First-principles data

Q: What does PET-OMat-S (machine-learned potential) give for NaCuAgPS4 (I-4, no. 82)?
A: The average volume per atom is 21 A^3/atom.

Q: What does DFT-r2SCAN give for WRuGe2 (Fm-3m)?
A: The N(E) within ~0.2 eV of E_F is 1.133 states/eV per atom and the average band velocity magnitude at E_F is 3.557 10⁵ m/s.

Q: What does BEEF-vdW give for the FeCo2Ni (110) surface (P4mm, no. 99) (d_slab = 3.5 Å) (remark: doubtful: it includes the strain energy of another functional's geometry)?
A: The γ_surf is 2.4 J m-2.

Q: What does r2SCAN+rVV10 give for the SnGe3 (11-20) surface (R-3, no. 148) (d_slab = 10.3 Å)?
A: The E_vac − E_F is 4.7 eV.

Q: What does PET-OMat-S (machine-learned potential) give for LaPdCuSn2 (P21/m, no. 11)?
A: The formation enthalpy is -0.7 eV atom⁻¹.

Q: What does DFT-r2SCAN give for cubic antiperovskite Ca3SiO?
A: The lattice parameter a is 4.696 Å.

Q: What does optB86b-vdW give for UCoP2 (P4/nmm, no. 129)?
A: The total magnetic moment per atom is 0.3 μB per atom.

Task: estimate the DFT (LDA) result for Ge replacing P (site 2 of 5) in SbP5 (Cm, no. 8) (site fraction 1/30) (remark: doubtful: it includes the strain energy of another functional's geometry).
Answer: ΔE_sub -0.2 eV